First-principles data

At the HSEsol+SOC level, NiGe (P4/nmm, tetragonal) shows a density of electronic states g(E) within roughly 0.2 eV on either side of the Fermi level of 0.239 states/eV per atom and a mean Fermi velocity ⟨vF⟩ of 7.877 10⁵ m/s.

At the DFT-r2SCAN level, Y2AlCo3 (R-3m, rhombohedral) shows a unit-cell parameter a of 5.321 Å, a lattice parameter c of 11.55 Å, a theoretical density of 6.712 g/cm^3, a mean nearest-neighbour distance of 2.579 Å and an average bond length from Co to its 12 closest atoms of 2.783 Å.

At the DFT-HSE06 level, a germanium dopant on an arsenic site in Sr2YAsO6 (R-3, rhombohedral) (1 out of 4) shows a theoretical widest band gap in the vicinity of the Fermi level of 5.649 eV and a theoretical occupied-unoccupied gap of 0.000 eV.

According to r²SCAN+rVV10, a silver dopant on a manganese site in a sheet of Ca2MnI6 (1 out of 4) has a net spin magnetic moment per cell of 16 Bohr magnetons and a maximum spin magnetic moment on a single atom of 4.655 Bohr magnetons.

At the vdW-DF2 level, K6O2Se (P-31m, trigonal) shows a theoretical VBM–CBM gap of 0.64 eV.

According to DFT-r2SCAN, a germanium dopant on a carbon site (next to 3 Nb and 3 V) in V2NbTa2C5 (R-3m, rhombohedral) (1 out of 20) (remark: doubtful: the cells may differ in a second way, such as a distortion that only some of them made, so their differences needn't come from the stated change) has a density of electronic states g(E) within roughly 0.4 eV on either side of the Fermi level of 0.349 states/eV per atom.

According to DFT-r2SCAN, Ti2FeIr (P4/mmm, tetragonal) has a minimum optical phonon frequency ω_min at the Γ point (imaginary modes negative) of 141.8 cm^-1.

According to optPBE-vdW, Ge substituting for Bi in La3BiO (R-3m) (1 in 7) (remark: doubtful: it includes the strain energy of another functional's geometry) has a substitution energy E_sub of 0.35 eV.

At the M05-2X level, BaPbAl4O8 (Pm, monoclinic) shows a theoretical VBM–CBM gap of 8.60 eV.

According to r²SCAN+rVV10, the (1 0 0) surface plane of TaCo5 (Cmmm, orthorhombic) (3.6 Å thin film) (remark: doubtful) has a spin polarization near EF of -26.94 %.

At the DFT-r2SCAN level, Sc6Bi2SbSe3 (C2/m, monoclinic) shows a theoretical density of 6.207 g/cm^3, a mean nearest-neighbour distance of 2.809 Å, a unit-cell parameter a of 6.962 Å, a b-axis lattice constant of 12.06 Å, a lattice parameter c of 7.061 Å and a β (conventional cell) of 109.2 degrees.

According to DFT-r2SCAN, the (1 0 0) surface plane of Hf2PdCu2 (P4/mbm, tetragonal) (13.6 Å thin film) has a mean nearest-neighbour distance of 2.561 Å, a slab thickness between the outermost nuclei of 12.16 Å and a minimum atomic pair distance r_min of 2.423 Å.

At the r²SCAN+rVV10 level, an iron dopant on a vanadium site in TaNb4VN6 (R3, rhombohedral) (1 out of 4) shows a substitution energy E_sub of 2.20 eV.

At the DFT (LDA) level, a neutral native tin interstitial in Pb3SnS4 (R-3m, rhombohedral) (supercell size: 32 atoms, reference: pure elements) (remark: doubtful: it includes the strain energy of another functional's geometry) shows a defect formation enthalpy ΔHf of 1.77 eV.

At the DFT-PBEsol level, a neutral scandium vacancy in ScTi3As2 (I4mm, tetragonal) (supercell size: 30 atoms, reference: pure elements) shows a defect formation enthalpy ΔHf of 3.50 eV.

At the DFT-HSE06 level, a (11-20) film of HfAgZn (about 9 Å thick, with Mg for the outermost Ag) shows a density of electronic states g(E) within roughly 0.2 eV on either side of the Fermi level of 0.527 states/eV per atom.